Q: What does r2SCAN give for GaAuAg₁₄ (Amm2, orthorhombic)?
A: The nearest neighbours (Ag–Ag) is 2.87 Å, the nearest neighbours (Ag–Ga) is 2.88 Å and the nearest neighbours (Au–Ga) is 2.88 Å.

Q: What does HSE06 give for La3InSe6 (Cmc21)?
A: The calculated least direct gap is 2.65 eV and the calculated band gap with spin-orbit coupling is 2.48 eV.

Task: estimate the r2SCAN result for Mo₂VGe (P4₂/mmc, tetragonal).
Answer: magnetic moment 0.00 μB/atom

Q: What does r2SCAN+rVV10 give for U₂MgK₂Se₆ (C2/m, monoclinic)?
A: The states at the Fermi level is 0.24 per eV per atom.